Simulation summary

formula, space group, method, remark, result
V2RhGa, #123, MACE-MPA-0 (machine-learned potential), doubtful: the cell is unstable against strain in DFT, compression modulus 165 GPa
TlHCl, #139, PET-MAD-S 1.6 (machine-learned potential), -, C44 0.85 GPa; Hill-averaged Poisson ratio 0.107